Formula & Case & Theory & Remark & Mean length of the stretching bonds [Å] \\
\hline
α-cristobalite SiO₂(101) with a single-silanol density of 4.9 nm⁻² & band of the S-H stretch of weakly hydrogen-bonded SH bonded to Mo (one mode per cell) at the reacting site after the step O-MoOCl3* + H2S → O-MoOCl2(SH)* + HCl (earlier: MoOCl4 binds at O-H and loses Cl as HCl), cell area 1.6 nm² & PBEsol & the product may have lower forms & 1.363 \\